DFT results

We ran r²SCAN with HSE06 band edges on the P<sub>Si</sub> defect in BaSiN<sub>2</sub> (Cmce, #64) and found that its charge-state transition level (1+/1−) referenced to the VBM is 3.29 eV and its charge-state transition level (1+/1−) under the CBM is 0.83 eV.
When the Al<sub>Sn</sub> defect in Be<sub>2</sub>SnSiAs<sub>4</sub> (I-4, #82) (in the growth environment that most promotes this defect) is calculated with r²SCAN with HSE06 band edges, the formation energy at the VBM for charge state 0 is 0.47 eV and the formation energy at the VBM for charge state -1 is 0.50 eV.
When GeAtBr (P3m1, #156) is calculated with r²SCAN+rVV10, the layer strain upon isolation from the bulk is 0.0 %, the stacking period per layer in the parent crystal is 6.61 angstrom and the d<sub>min</sub> (interlayer, atom to atom) is 4.01 angstrom.
When the (110) facet of silver zinc iodide (Ag<sub>2</sub>ZnI<sub>4</sub>) (Pmn2<sub>1</sub>, #31) (I termination above AgI) is calculated with r²SCAN+rVV10, the outward relaxation of surface I atoms relative to the slab center is 0.11 angstrom.